Simulation summary

A Re-for-Zr substitution (ReZr) in zircon-type ZrSiO₄ was studied in HSE06, where its d_NN(Re–O) at q = 0 equals 2.02 Å, its Re dopant offset from the lattice site at q = 0 equals 0.35 Å, its d_NN(Re–O) at q = -1 equals 2.07 Å, its Re dopant offset from the lattice site at q = -1 equals 0.39 Å, its d_NN(Re–O) at q = -2 equals 2.10 Å and its Re dopant offset from the lattice site at q = -2 equals 0.63 Å.
A Re-for-Ti substitution (ReTi) in tetragonal PbTiO₃ was studied in DD-RSH-CAM, where its d_NN(Re–O) at q = 0 equals 1.91 Å and its Re dopant offset from the lattice site at q = 0 equals 0.29 Å.
Within DD-RSH-CAM, a Re-for-Ti substitution (ReTi) in ordered PbZr₀.₅Ti₀.₅O₃ [R3m] (remark: this charge state isn't settled) is found to have a d_NN(Re–O) at q = 0 of 2.01 Å, a Re dopant offset from the lattice site at q = 0 of 0.12 Å, a d_NN(Re–O) at q = -1 of 2.00 Å and a Re dopant offset from the lattice site at q = -1 of 0.13 Å.
Within r2SCAN, a Re-for-Mg substitution (ReMg) in ordered Mg₀.₅Zn₀.₅O [Pmc2₁] (ordered alloy) (remark: this charge state isn't settled) is found to have a d_NN(Re–O) at q = +2 of 1.89 Å, a Re dopant offset from the lattice site at q = +2 of 0.38 Å, a d_NN(Re–O) at q = +1 of 1.89 Å and a Re dopant offset from the lattice site at q = +1 of 0.45 Å.